First-principles data

Calculations on a N(S) center in NiAs-type MgS with r2SCAN, against HSE06's band edges yield a donor level below the CBM of 3.74 eV, an ionisation energy EA of the nitrogen acceptor measured from the valence-band edge of 0.98 eV and a depth of the defect's deepest level from the nearer band edge of 0.98 eV.
With r2SCAN+rVV10, against HSE06's band edges, we obtain for a Hᵢ center in HgAg₂SiTe₄ (I4̄) a donor level below the CBM of 0.65 eV, an energy of the defect's acceptor level (E_VBM = 0) of 0.51 eV, a depth of the defect's deepest level from the nearer band edge of 0.51 eV and a H⁺ interstitial formation energy at the valence band edge of 1.04 eV.